DFT results

- Sr2GaTaO6 (space group I4/m), carriers: electrons: HSE06 without spin-orbit coupling, at 300 K electron density-of-states effective mass (HSE06 without spin-orbit coupling) 2.82 m0
- Ca5Au2N4 (space group P4/ncc), carriers: electrons: HSE06 without spin-orbit coupling, at 300 K electron density-of-states effective mass (HSE06 without spin-orbit coupling) 1.61 m0